| Formula | Symmetry | System | experimental value | Functional | Result |
|---|---|---|---|---|---|
| Cr4Ge3 | C2/m | - | - | r2SCAN | mean atomic volume 16 Å³ per atom |
| ZnMnCrTe3 | P4mm | - | - | r2SCAN+rVV10 | maximum local magnetic moment 4.11 μ_B; magnetic polarization J 0.00 T; Fermi-level spin polarization magnitude 0.00 %; magnetic energy difference ΔE = E_other − E_FM (lowest-energy other order) -184 meV per magnetic atom |
| CaMg2I6 | P-31m | - | - | r2SCAN | E_form -1.4 eV per atom |
| HfN | R-3m | (01-15) facet | HfN (Fm-3m): work function 3.7 eV | r2SCAN | work function 3.3 eV |
| Ta3AgSi | Cm | - | - | r2SCAN | density ρ 13.35 g/cm^3; signed distance to the hull of all other phases (positive above) 114 meV atom⁻¹; cohesive energy per atom 6.55 eV per atom; total DOS at the Fermi energy 0.53 per eV per atom |
| Li6MnN4 | P-43m | - | - | r2SCAN | maximum local magnetic moment 0.86 μ_B; magnetic polarization J 0.11 T; Fermi-level spin polarization magnitude 100 %; magnetic energy difference ΔE = E_other − E_FM (lowest-energy other order) 31 meV per magnetic atom |
| Fe2CoCu | Fm-3m | double counting: fixed, bands: pbesol, kelvin: 600 | - | PBEsol+DMFT at 600 K with a fixed double counting, paramagnetic | paramagnetic DMFT band gap 0.0 eV; max. long-lived local moment m_z (DMFT, PM phase) 2.36 μ_B; max. local √⟨m_z²⟩ (DMFT) 2.65 μ_B |
| RbAgFeF6 | Pnma | - | - | r2SCAN+U | density ρ 4.35 g/cm^3; signed distance to the hull of all other phases (positive above) 5 meV atom⁻¹ |